low-cristobalite SiO2(101) (single-silanol coverage: 4.9 nm⁻²), band of the Si-O stretch of OH bonded to Hf and Si (one mode per cell) at the reacting site before the step O-HfI3* + H2O → O-HfI2(OH)* + HI (earlier: HfI4 binds at O-H and loses I as HI), slab model with a cell area of 1.6 nm²
functional: PBEsol
remark: not checked against measurements; less sure, as it couples to atoms that were held
IIR per cell (E ⊥ surface): 38 km/mol